DFT results

| compound | symmetry | case | functional | result |
|---|---|---|---|---|
| Y$_2$IrGe | No. 11 | - | r²SCAN | volume 22 Å³ per atom |
| WMn$_2$Si(110) surface | No. 225 | slab thickness = 10.1 Å | vdW-DF2 | magnetic moment 0.2 Bohr magnetons per atom |